Nb3Sn(100) [Pm-3n]/TaRu(111) [P4/mmm] interface by r2SCAN+rVV10 → ideal work of separation 4.69 J/m², minimum distance across the interface d_min 2.48 Å, contact potential across the interface -0.85 eV